Computed values

## tetragonal GaAlBr₄ in I4₁/a, No. 88
r²SCAN+D4 results
density ρ: 3.72 g cm⁻³
decomposition energy (negative if stable): 28 meV/atom